compound  case  functional  remark  energy of the transition state relative to the neutral passivated site alone [eV]  energy of the final state relative to the neutral passivated site alone [eV]
undercoordinated As with two Ga neighbours and one As neighbour near the Al$_{2}$O$_{3}$/GaAs(001) interface with an As-terminated GaAs  1.6 Å into the GaAs from interface 2, the lower As-terminated (001) face of GaAs against Al2O3, total charge 0, reaction: As-H → H in one of that atom's back bonds  DFT (r2SCAN)  one path at one site in one model; the bonds that change differ from those named; not checked against measurements  0.78  -0.32